Sc15Ru20In4Ga [I4/m], (310) surface / DFT-r2SCAN / γ_surf 1.94 J/m2
ScInSb2B3N3Te6 [P3], (0001) surface / r²SCAN+rVV10 / γ_surf 0.15 J/m2
(103) AlGaRb2Sn4 surface [I-42d, No. 122] / DFT-r2SCAN (remark: perhaps lowered by a distortion) / γ_surf 0.42 J/m2
(010) BaClF3Zn surface [Cmc21, No. 36] / DFT-r2SCAN / γ_surf 0.32 J/m2
(31-1) Cd3O8Sb2 surface [C2/m, No. 12] / DFT-r2SCAN / γ_surf 0.75 J/m2
(201) C2H6B2F2 surface [P-1, No. 2] / r²SCAN+D4 / γ_surf 0.11 J/m2
Cu2O [Pn-3m], (110) surface / DFT-r2SCAN / γ_surf 0.99 J/m2
1T-GeTe2 [P-3m1], (01-13) surface / r²SCAN+D4 (remark: perhaps lowered by a distortion) / γ_surf 0.13 J/m2
CsHgGaTe3 [C2/c], (10-1) surface / DFT-r2SCAN (remark: perhaps lowered by a distortion) / γ_surf 0.26 J/m2
(10-11) In3MgSb3Te surface [R3m, No. 160] / r²SCAN+rVV10 / γ_surf 0.62 J/m2
(010) C2Hf3N surface [Immm, No. 71] / DFT-r2SCAN / γ_surf 1.76 J/m2
(111) In3O6Sn surface [Ia-3, No. 206] / r²SCAN+rVV10 / γ_surf 0.68 J/m2
(01-12) BiCs2ITe2 surface [P-3m1, No. 164] / r²SCAN+rVV10 / γ_surf 0.19 J/m2
(10-2) CsCuNdTe3 surface [P21/m, No. 11] / r²SCAN+rVV10 / γ_surf 0.37 J/m2
(0001) AsGe5HgSbSi2 surface [P3m1, No. 156] / DFT-r2SCAN / γ_surf 0.04 J/m2
(011) AsFS surface [P212121, No. 19] / r²SCAN+rVV10 / γ_surf 0.26 J/m2
(10-13) Mg2MoN4W surface [P-6m2, No. 187] / DFT-r2SCAN (remark: may be polar) / γ_surf 2.85 J/m2
(10-14) BaGa2Ge15In6Sr3 surface [R3, No. 146] / DFT-r2SCAN (remark: perhaps lowered by a distortion) / γ_surf 0.70 J/m2
(001) O4Sr3Y surface [I4/mmm, No. 139] / DFT-r2SCAN / γ_surf 0.39 J/m2
Ti3ON [R-3], (2-1-16) surface / DFT-r2SCAN / γ_surf 2.21 J/m2
(11-20) AgBa4GeHgSb surface [R3m, No. 160] / DFT-r2SCAN / γ_surf 0.49 J/m2
(10-14) AgAl2Ga surface [R-3m, No. 166] / r²SCAN+rVV10 / γ_surf 0.80 J/m2
(111) Ir6LiMn surface [Fm-3m, No. 225] / DFT-r2SCAN / γ_surf 2.09 J/m2
(100) Be2PdSSe2 surface [P-4m2, No. 115] / DFT-r2SCAN (remark: may be polar) / γ_surf 0.75 J/m2